Calculated properties

r2SCAN with HSE06 band edges gives a lanthanum monovacancy in lanthanum aluminum oxide (La4Al2O9) [P21/c, No. 14] (Wyckoff position 4e (0.17, 0.63, 0.57), at the chemical potential limit most favorable to the defect) (remark: further charges may be stable) an E_form (EF at midgap) of 2.04 eV.